First-principles data

| compound | symmetry | system | theory | remark | result |
|---|---|---|---|---|---|
| CoPtNi2 | No. 99 | - | optB88-vdW | - | DOS within ~0.2 eV of EF 1.306 states/eV per atom; mean Fermi velocity ⟨vF⟩ 2.737 10⁵ m/s; spin polarisation in the vicinity of the Fermi level -66.73 %; maximum site-projected spin moment 1.717 μB |
| Zr4PdAg | No. 123 | - | DFT-HSE06 | - | DOS within ~0.2 eV of EF 0.422 states/eV per atom |
| Au5Ag2Cu | No. 139 | - | DFT-HSE06 | doubtful | DOS within ~0.2 eV of EF 0.200 states/eV per atom |
| (010) Ru2CoNiGe4 surface | No. 8 | 5.6 Å film | DFT-HSE06 | - | DOS within ~0.2 eV of EF 0.284 states/eV per atom |
| (001) Nb3CN2 surface | No. 71 | 9.4 Å film | DFT-r2SCAN | - | DOS within ~0.2 eV of EF 0.454 states/eV per atom |
| TaNbW6 | Imm2 | - | DFT-PBEsol | - | DOS within ~0.2 eV of EF 0.356 states/eV per atom |
| BaPdAgZn | - | film with its surfaces parallel to the (11-20) planes, about 9 Å thick, with Mg for the outermost Ag | DFT-r2SCAN | doubtful | DOS within ~0.2 eV of EF 0.482 states/eV per atom |
| MnRhCoSi | F-43m | (110) surface, 4.1 Å film | DFT-PBEsol | - | DOS within ~0.2 eV of EF 0.756 states/eV per atom; spin polarisation in the vicinity of the Fermi level 3.55 %; maximum site-projected spin moment 3.615 μB |
| NbPdGa | No. 107 | - | optB86b-vdW | - | DOS within ~0.2 eV of EF 0.399 states/eV per atom; mean Fermi velocity ⟨vF⟩ 4.956 10⁵ m/s |
| YNpSb2 | P4/mmm | (110) surface, 6.1 Å film | MS1 | - | DOS within ~0.2 eV of EF 0.336 states/eV per atom; spin polarisation in the vicinity of the Fermi level 89.54 %; maximum site-projected spin moment 3.856 μB |
| 9R Cu | - | - | DFT (LDA) | - | DOS within ~0.2 eV of EF 0.307 states/eV per atom; mean Fermi velocity ⟨vF⟩ 10.03 10⁵ m/s |
| NbRh8 | I4/mmm | (001) surface, 5.7 Å film | HSE12s | - | DOS within ~0.2 eV of EF 1.201 states/eV per atom |
| (11-20) IrAg2CuAl4 surface | No. 156 | 10.5 Å film | DFT-PBEsol | doubtful: the cells may differ in a second way, such as a distortion that only some of them made, so their differences needn't come from the stated change | DOS within ~0.2 eV of EF 0.355 states/eV per atom |
| LaAlGe2 | - | (001) film, about 7 Å thick (on the ordered crystal's own axes) | DFT-PBEsol | - | DOS within ~0.2 eV of EF 0.354 states/eV per atom |
| (100) YbRu2Si2 surface | No. 139 | 8.3 Å film | DFT-HSE06 | - | DOS within ~0.2 eV of EF 0.305 states/eV per atom |
| IrSi | P21/c | (100) surface, 4.2 Å film | DFT-PBEsol | - | DOS within ~0.2 eV of EF 0.241 states/eV per atom |